Simulation summary

Compound, Space group, Method, Result
actinium bismuth titanium oxide (AcBiTiO₆), "P3̄1c, trigonal", r2SCAN shifted to the HSE06 gap, static refractive index n(0) 2.12; high-frequency dielectric constant 4.50; real refractive index (589 nm) 2.21; birefringence in the long-wavelength limit 0.138; birefringence Δn at 589 nm 0.173; νd 16
LiRaYO3, Cmcm, DFT (r2SCAN), mean Bader basin volume V_Bader of Li 2.8 Å³; mean Bader basin volume V_Bader of Ra 26.9 Å³; mean Bader basin volume V_Bader of Y 12.6 Å³; mean Bader basin volume V_Bader of O 16.4 Å³
dysprosium ruthenium silicide (DyRuSi), "Pnma, orthorhombic", DFT (r2SCAN), ε2 at 0.5 eV excluding the intraband (Drude) term 40; ε2 at 0.75 eV excluding the intraband (Drude) term 31; ε2 at 1 eV excluding the intraband (Drude) term 25; ε2 at 1.25 eV excluding the intraband (Drude) term 22; ε2 at 1.5 eV excluding the intraband (Drude) term 19; ε2 at 2 eV excluding the intraband (Drude) term 18
calcium gallium silicide (Ca₃Ga₃Si₂), "Cmcm, orthorhombic", DFT (r2SCAN), G 38.3 GPa; Young's modulus 92.9 GPa; Poisson ratio (ν) 0.21; theoretical density 3.53 g/cc; bulk modulus of elasticity 53.0 GPa; universal anisotropic index 0.20
Ag₄I₂BrCl, "I4̄2m, tetragonal", r2SCAN+rVV10 shifted to the HSE06 gap, static refractive index n(0) 2.18; high-frequency dielectric constant 4.77; real refractive index (589 nm) 2.30; birefringence in the long-wavelength limit 0.166; birefringence Δn at 589 nm 0.173; direct absorption onset at α = 1 μm⁻¹ 2.55 eV
SrYAgTeSe₂, "Cmcm, orthorhombic", r2SCAN+rVV10, mean Bader basin volume V_Bader of Ag 20.7 Å³; mean Bader basin volume V_Bader of Sr 20.2 Å³; mean Bader basin volume V_Bader of Y 15.6 Å³; mean Bader basin volume V_Bader of Te 38.8 Å³; mean Bader basin volume V_Bader of Se 35.5 Å³
Hf-Zr-Mn-Cu compound HfZrMnCu, "F4̄3m, cubic", DFT (r2SCAN), G 54.5 GPa; Young's modulus 146 GPa; Poisson ratio (ν) 0.34; theoretical density 9.87 g/cc; bulk modulus of elasticity 152 GPa; universal anisotropic index 0.04
scandium rhodium carbide (Sc₃RhC₄), "C2/m, monoclinic", DFT (r2SCAN), elastic constant C46 -7.9 GPa
Mn₄AlSiC₂, "P6̄m2, hexagonal", DFT (r2SCAN), N(EF) 0.40 per eV per atom
sodium indium ruthenium oxide (Na₄In₃RuO₈), "R3̄m, rhombohedral", DFT (r2SCAN), electron density-of-states effective mass 0.50 m0; 300 K effective density of conduction-band states NC 9e+18 cm⁻³; E(next same-spin CB) − E(lowest CB) 0.86 eV; energy offset to the CBM of the other spin channel 0.58 eV; mh* 4.7 m0; DOS effective mass m*_DOS (holes) 6.2 m0
stannite CuZn₂InS₄, "I4̄2m, tetragonal", DFT (r2SCAN), 3d orbital population per Cu atom (occupied states) 9.8; occupied Cu 3d band center relative to the valence band maximum -1.30 eV; 3d orbital population per Zn atom (occupied states) 10; occupied Zn 3d band center relative to the valence band maximum -7.02 eV; 5s orbital population per In atom (occupied states) 1.0; occupied In 5s band center relative to the valence band maximum -7.33 eV
copper zinc tungsten oxide (CuZn₃W₄O₁₆), "P2, monoclinic", r2SCAN+U, distance between the nearest tungsten and oxygen atoms 1.79 angstrom; distance between the nearest copper and oxygen atoms 1.97 angstrom; distance between the nearest zinc and oxygen atoms 2.03 angstrom
Nb-Ni-Cu-In compound NbNiCuIn, "F4̄3m, cubic", DFT (r2SCAN), wavelength of the dip in reflectivity 410 nm; reflectivity at the dip 45 %
Hf-Ga-Al compound Hf₆Ga₂Al, "P6̄2m, hexagonal", DFT (r2SCAN), 5d orbital population per Hf atom (occupied states) 3.0; normalized first moment of the occupied Hf 5d projected density of states about EF -1.44 eV; 4s orbital population per Ga atom (occupied states) 1.1; normalized first moment of the occupied Ga 4s projected density of states about EF -6.59 eV; 4p orbital population per Ga atom (occupied states) 2.5; normalized first moment of the occupied Ga 4p projected density of states about EF -2.17 eV
La-Pt-Au compound LaPtAu, "C2/m, monoclinic", DFT (r2SCAN), calculated band gap 0.00 eV
cesium thorium fluoride (Cs₃ThF₇), "Cm, monoclinic", DFT (r2SCAN), electron density-of-states effective mass 0.61 m0; 300 K effective density of conduction-band states NC 1.2e+19 cm⁻³; energy separation to the next conduction band 0.94 eV; mh* 30 m0; DOS effective mass m*_DOS (holes) 19 m0; effective density of states for holes at room temperature 2.2e+21 cm⁻³
gold indium silicide (Au₄InSi), "P1̄, triclinic", DFT (r2SCAN), average partial charge on gold by Bader partitioning -0.47 e; average partial charge on indium by Bader partitioning 0.87 e; average partial charge on silicon by Bader partitioning 0.99 e
HoNi₂B₂C, "I4/mmm, tetragonal", DFT (r2SCAN), Ho 5d PDOS at EF (states/eV/Ho atom) 0.55; Ni 3d PDOS at EF (states/eV/Ni atom) 0.82; B 2p PDOS at EF (states/eV/B atom) 0.26; C 2p PDOS at EF (states/eV/C atom) 0.10
LiAgNp₂O₂Te₂, "P4̄m2, tetragonal", DFT (r2SCAN), Vzz at the Li nucleus -0.032 ×10²¹ V/m²; asymmetry parameter η of the Li EFG tensor 0.29; magnitude of e²qQ/h at the Li site 0.031 MHz; highest NQR transition frequency for Li 0.016 MHz; Vzz at the Ag nucleus -3.46 ×10²¹ V/m²; asymmetry parameter η of the Ag EFG tensor 0.14
Mo-Pd-Pt compound MoPd₄Pt₃, "Pmmn, orthorhombic", DFT (r2SCAN), N(EF) 0.88 per eV per atom
thallium nickel iodide (Tl₂NiI₆), "C2/m, monoclinic", hybrid DFT (HSE06), calculated band gap 0.00 eV
Sc₂Mg₂Ag₂AuTl, "P4̄m2, tetragonal", DFT (r2SCAN), mean Bader basin volume V_Bader of Sc 11.8 Å³; mean Bader basin volume V_Bader of Mg 6.3 Å³; mean Bader basin volume V_Bader of Ag 27.1 Å³; mean Bader basin volume V_Bader of Au 32.5 Å³; mean Bader basin volume V_Bader of Tl 33.3 Å³
gold scandium oxide (AuScO₂), "R3̄m, rhombohedral", DFT (r2SCAN), E_hull 18 meV per atom; crystal binding energy relative to isolated atoms 5.71 eV/atom; theoretical density 8.24 g/cc; DFT+SOC formation energy -2.422 eV/atom
La-Mg-Ni compound LaMgNi₂, "Pnma, orthorhombic", DFT (r2SCAN), La 5d PDOS at EF (states/eV/La atom) 0.68; La 4f PDOS at EF (states/eV/La atom) 0.080; Ni 3d PDOS at EF (states/eV/Ni atom) 0.52